Computed values

F on N's site with added H near the interface of Si3N4 on the polar faces of GaN, at a depth of 6.1 Å in GaN, measured from interface 1 between its Ga face (0001) and Si3N4 by DFT-HSE06 (remark: one site in one model; this method missed its lab check) => isotropic Ga-69 hyperfine coupling constant of the atom with the largest spin density, charge state +2 1952.1 MHz
an N vacancy near the interface of Al2SiO5 on GaN(0001), 6.2 Å into the GaN from interface 2, the N face, (000-1), of GaN against Al2SiO5, at a site bonded to 4 Ga by DFT-HSE06 (remark: one site in one model; this method missed its lab check) => isotropic Ga-69 hyperfine coupling constant of the atom with the largest spin density, charge state 0 864.1 MHz